Calculated properties

At the MACE-MPA-0+D3(BJ) (machine-learned potential) level, Cd3ZnHgSe3Te2 in Cm shows a bulk modulus of 44 GPa.